Formula	Symmetry	Functional	Result
Fe5CoIr6	C2/m	r2SCAN	Fe-projected spin moment magnitude from a calculation with spin-orbit coupling 3.15 μB; Co-projected spin moment magnitude from a calculation with spin-orbit coupling 2.28 μB; total spin magnetization with SOC 0.38 μB per formula unit
K2(H3PO4)(SeO4)	Pc	r2SCAN	electron density-of-states effective mass 0.72 m_e; effective DOS N_c (T = 300 K) 1.5e+19 cm^-3; CB1–CB2 separation 1.02 eV; hole effective mass m_h* 6.2 m_e; effective hole mass for density of states calculations 6.4 m_e; valence-band effective DOS at 300 K 4.1e+20 cm^-3
CuVO3F	P-1	r²SCAN shifted to the HSE06 gap	optical absorption edge at 1 μm⁻¹ (direct transitions only) 3.65 eV; calculated onset energy in excess of the band gap E_g 0.24 eV; optical absorption edge at 10 μm⁻¹ (direct transitions only) 3.87 eV; direct absorption coefficient at 589 nm 0.00 per μm; η_max of an ideal 0.5 μm thick solar cell (direct transitions only) 0.6 %
C15b LaMgNi4	-	r2SCAN	reflectance at a wavelength of 450 nm 47 %; reflectance at a wavelength of 550 nm 54 %; reflectance at a wavelength of 633 nm 64 %; reflectance at a wavelength of 650 nm 64 %
ScHf4Al	C2/m	r2SCAN	interband ε_2 at 3 eV 13; interband ε_2 at 5 eV 6.7
BaCrWO6	C2	r²SCAN+U	mean Cr spin moment together with the spin it induces in its surroundings 2 μB
La2Zn3Al5	Ibam	r2SCAN	lightness in the CIE L*a*b* color space 81; CIELAB red-green coordinate a* 2; CIELAB b* -1; C* 2
Cs3CuF7	P4/mbm	r2SCAN	unscreened plasma frequency 0.57 eV; rms Fermi velocity ⟨v_F²⟩^(1/2) 0.61 ×10⁵ m/s; ρλ 147 ×10⁻¹⁶ Ω m²; lowest Drude plasma frequency 0.09 eV; maximum plasma frequency 0.70 eV; resistivity × MFP along the best axis 104 ×10⁻¹⁶ Ω m²